DFT results

- diamond cubic Si [Fd-3m], Ga on Si's site next to a vacancy of Si, charge +1, atom: Si with 3 Si at 2.34 to 2.37 Å and 1 Ga at 2.37 Å, 2.4 Å from the defect: r2SCAN ΔSCF (remark: such values missed their lab check; one k-point can split like atoms by about 0.3 eV; the frozen core may make Si's shifts 10 to 20% too large) core-level Si 2p binding-energy shift (relative to the perfect crystal) -0.07 eV, initial-state part of the Si 2p shift (relative to the perfect crystal) -0.01 eV, final-state (screening) part of the Si 2p shift (relative to the perfect crystal) -0.06 eV
- a-TiO2 with a surface OH coverage of 4.1 per nm², reaction O-H* + Ru(EtCp)(dmpd) → O-Ru(dmpd)* + EtCpH (Ru(EtCp)(dmpd) = (2,4-dimethylpentadienyl)(ethylcyclopentadienyl)ruthenium), 1.46 nm² supercell: r2SCAN+rVV10 (remark: this method missed its lab check on barriers; one patch of a glass that a learned potential made) activation barrier (from the adsorbed state) 1.64 eV, transition-state energy (relative to the separated reactants) 0.22 eV
- SiBr2I2 on tetragonal WSi2(112) with Si termination: rev-vdW-DF2 (remark: this method missed its lab check on binding energies; an adsorbate has partly split; a pose with a barely broken bond is lower; some starts fell apart, so it may be short-lived) harmonic free energy of adsorption at 10 Pa (200 °C) 0.03 eV, harmonic free energy of adsorption at 10 Pa (300 °C) 0.29 eV, harmonic free energy of adsorption at 10 Pa (400 °C) 0.54 eV
- hexagonal lanthanum sesquioxide [P-3m1, no. 164], niobium at the lanthanum position (Nb_La): HSE (remark: a charge may not be stable; a further charge may be stable) lowest stable charge -2 e
- TS of the ligand exchange Al(CH3)2Cl(g) + SiH2Cl2(g) → AlH(CH3)Cl(g) + SiHCl2CH3(g), singlet pathway: ωB97X-D3(BJ) Si-C distance (forming bond) 2.22 Å, Si-C Mayer bond order (forming bond) 0.57
- one Zn-for-Si substitution 0.4 Å deep in TaSi2(10-12) with Si termination: rev-vdW-DF2 height of Zn above the clean surface's top atoms -0.18 Å, displacement of Zn from the lattice site 0.23 Å, distance from Zn to the nearest Si 2.62 Å, distance from Zn to the nearest Ta 2.79 Å, Bader charge of Zn -0.09 e, largest displacement of a host atom 0.11 Å
- charge-compensated Y-doped tetragonal HfO2 (P42/nmc) with Y on 6.25% of cation sites and vacancies on 1.56% of O sites, εxx = εyy = +2% referred to the polar phase's (001) plane, this phase's own lowest-energy orientation, one SQS realization, Hf30Y2O63: r2SCAN+rVV10 (remark: the tetragonal cell is distorted, and is tetragonal only on average) density 9.771 g/cm³, effective polar phonon frequency 257 cm-1
- ZrBr3 adsorbed on Si-terminated ZrSi2(021) (axes c < a < b): rev-vdW-DF2 zero-point energy change on adsorption 0.02 eV, net Bader charge on the adsorbate -0.13 e, work function change on adsorption (one adsorbate per 0.92 nm²) 0.12 eV, highest harmonic wavenumber of the adsorbate 246 cm-1
- gaseous YCl2Br⁻, doublet, anion of: bromodichloroyttrium: ωB97X-D3(BJ) zero-point energy 0.064 eV
- isolated neutral Sc–Os diatomic system, lowest-energy state found, with respect to the isolated atoms: scalar-relativistic ωB97M-V (remark: not checked against measurements) interaction energy (0.3 Å apart) 9009.5 eV, interaction energy (0.35 Å apart) 6027.4 eV, interaction energy (0.4 Å apart) 4132.3 eV, interaction energy (0.45 Å apart) 2895.9 eV, interaction energy (0.5 Å apart) 2081.3 eV, interaction energy (0.6 Å apart) 1145.8 eV
- (001)-oriented polar orthorhombic HfO2 (space group Pca2_1) between short-circuited (110)-oriented niobium electrodes, t = 8 cation planes, Nb (bcc) strained to film, abrupt, single-domain, P relative to Fm-3m fluorite: r2SCAN+rVV10 (remark: not checked against measurements) lower principal strain of the electrode to fit the film (positive if tensile) -4.5 %, higher principal strain of the electrode to fit the film (positive if tensile) -2.7 %
- Ge–Si oxidation by HO2⁻(aq) in SiGe modeled as the GeH(SiH3)2-SiH3 cluster, microsolvated by 3 additional H2O, c(etchant) = 1 mol/L, oxidation in multiple steps: LC-ωPBE-D3(BJ)/SMD//B3LYP-D4 (remark: this method missed its lab check; the change with temperature is unreliable; ωB97M-V's barriers for Ge and SiGe are far above those from measured etch rates) log10 of the Eyring rate per bond in s⁻¹ (80 °C, 1 mol/L of etchant) -0.5
- rutile tin(IV) oxide [P4_2/mnm, no. 136], iron at the tin position (Fe_Sn), charge 0, spin 2, about D2h symmetry, nucleus: O with 1 Fe at 1.91 Å and 2 Sn at 2.11 to 2.12 Å, 1.91 Å from the atom with the most spin, mean of 4 alike: r2SCAN on HSE06 geometries (remark: in a test radical the isotropic part was over 25% off the all-electron value) isotropic ¹⁷O hyperfine coupling a -6.99 MHz, axial ¹⁷O hyperfine coupling b (A∥ = a + 2b) 2.40 MHz
- amorphous GaZnO_x (Ga/Zn = 2/1), O atom (neighbours Ga at 1.87 Å (which has 4 O), Zn at 2.00 Å (4 O), Ga at 2.03 Å (5 O), Zn at 2.04 Å (6 O); 2.36 Å from the defect) at interstitial H (charge 0; as H on metal; nearest metals Zn at 1.7 Å, Ga at 1.9 Å, Ga at 2.6 Å, Zn at 2.8 Å and Ga at 3.4 Å): HSE06 on r2SCAN geometries (remark: a learned potential made the glass; the structure isn't a minimum in HSE06; this form is never the stable one in HSE06) net s spin on the atom (in its PAW sphere) 0.005 electrons, net p spin on the atom (in its PAW sphere) 0.094 electrons
- polar orthorhombic (Pca21) Hf0.5Zr0.5O2 with Ga on 6.25% of the cation sites and compensating vacancies on 1.56% of the O sites, (001) film, +1% biaxial strain, one Hf15Zr15Ga2O63 SQS: LDA (remark: not checked against measurements) lattice constant a 5.237 Å, lattice constant b 5.035 Å, lattice constant c 4.980 Å
- a-SiO2 with a surface OH coverage of 4.1 per nm², reaction [C2H3O2]* + MoF6 → F* + [C2H3O2]MoF5 at a full inhibitor layer of acetic acid (bound by AcOH + OH* → C2H3O2* + H2O; 3.4 per nm²), 1.45 nm² supercell: rev-vdW-DF2//r2SCAN+rVV10 (remark: not checked against measurements; one patch of a glass that a learned potential made; the separated products may be too high; the slab has a lower form) reaction energy (from the separated reactants to the separated products) -0.12 eV